Calculations on interstitial Si in GeAsSe (space group Pnna) with DD-RSH-CAM (remark: a charge may not be stable; a lower state may be missing; this method missed its lab check) yield a transition level (2+/4+) above Ev of 0.15 eV and a transition level (2+/4+) below Ec of 2.33 eV.

With ωB97M(2)//PBE0-D3(BJ), we obtain for the gas-phase reaction AlF2Cl → AlFCl + F (remark: not checked against measurements) a BDE_298 of 634.4 kJ mol⁻¹.